According to DFT-r2SCAN, the (011) facet of calcium copper oxide (Ca3Cu2O5) (Immm, #71) (terminated by half a layer of O over Cu, O and Ca) has an outer atoms move out from slab middle (O) of 0.14 Å.